We ran r2SCAN+rVV10 on ZnMnAl4Se8 in P-4 and found that its shortest Al–Se distance is 2.40 Å, its shortest Zn–Se distance is 2.47 Å and its shortest Mn–Se distance is 2.52 Å.

When BaTb2O4 in Pnma is calculated with DFT (r2SCAN), the optical permittivity ε_opt is 4.07, the ε_ion is 14.7, the refr. index is 2.02, the Δn is 0.034, the sub-bandgap reflectance is 0.114 and the clamped-ion polarisability is 13.3 Å³ per formula unit.

When AgInGeTe4 in I-4 (T = 600 K) is calculated with r2SCAN+rVV10, the frequency at which the normalised accumulated lattice thermal conductivity for 100 nm crystallites reaches 50% is 29 cm-1 and the frequency at which the normalised accumulated lattice thermal conductivity for 100 nm crystallites reaches 90% is 51 cm-1.

We ran r2SCAN+rVV10 and r2SCAN on ordered CdTe0.8Se0.2 in P3m1 and found that its maximum longitudinal piezoelectric coefficient e_33* is 0.18 C m⁻², its maximum longitudinal piezoelectric strain constant is 4.6 pC/N, its maximum shear piezoelectric response d_shear is 8.8 pC/N, its unsigned hydrostatic piezo coefficient d_h is 0.3 pC/N, its piezoelectric voltage constant g_33 maximized over crystal orientation is 50.6 mV m/N and its largest squared thickness coupling factor is 0.5 %.